Within r²SCAN, Sc2Hf [C2/m] is found to have a magnetisation of 0.098 T and a spin polarisation at Fermi level of 27 %.

Within r2SCAN+rVV10, the lithium strontium plutonium chloride Li2SrPuCl8 [P2/m, monoclinic] is found to have a magnetisation of 0.15 T.

Within r²SCAN, the scandium silicide Sc2Si [P-62m, hexagonal] is found to have a magnetisation of 0.37 T and a spin polarisation at Fermi level of 41 %.

Within r2SCAN+rVV10, the cesium zinc neptunium telluride CsZnNpTe3 [Cmcm, orthorhombic] is found to have a magnetisation of 0.21 T.